According to HSE06, stephanite (Ag5SbS4) has a formation energy of -0.18 eV/atom.